Computed values

| Formula | System | Functional | Remark | Result |
|---|---|---|---|---|
| methyl-functionalized amorphous SiO2 (model of SiOCH) with 2.8 Si-CH3/nm² and 1.4 OH/nm² | MoF6 adsorbed, 1.45 nm² cell | transition-state theory on rev-vdW-DF2//r²SCAN+rVV10 | not checked against measurements; one patch of a glass that a learned potential made; the slab may have a lower form | Arrhenius activation energy Ea,des for desorption of the intact molecule, T = 250 °C 0.28 eV; base-10 logarithm of the rate constant for desorption of the intact molecule in s⁻¹ at 150 °C 12.1; base-10 logarithm of the rate constant for desorption of the intact molecule in s⁻¹ at 250 °C 12.8 |
| amorphous Si3N4 with 4.3 NH2 and 4.3 NH per nm² | pentakis(dimethylamido)tantalum adsorbed, 1.16 nm² cell | transition-state theory on optB88-vdW//r²SCAN+rVV10 | not checked against measurements; one patch of a glass that a learned potential made; the slab has a lower form | Arrhenius activation energy Ea,des for desorption of the intact molecule, T = 250 °C 1.16 eV; base-10 logarithm of the rate constant for desorption of the intact molecule in s⁻¹ at 150 °C 5.1; base-10 logarithm of the rate constant for desorption of the intact molecule in s⁻¹ at 250 °C 7.8; base-10 logarithm of the rate constant for desorption of the intact molecule in s⁻¹ at 350 °C 9.6; base-10 logarithm of the rate constant for desorption of the intact molecule in s⁻¹ at 450 °C 10.9 |